DFT-HSE06 run on Ni2In-type SrF2 finished: net magnetic moment μ = 0.0 μB/atom